{"formula": "K4BeBi2", "sg": "R-3m", "xc": "r2SCAN+rVV10, from the elastic constants", "longitudinal elastic wave velocity of the polycrystalline aggregate [km/s]": 2.50, "shear-wave speed in the polycrystal [km/s]": 1.26, "θD from the elastic constants Cij [K]": 114}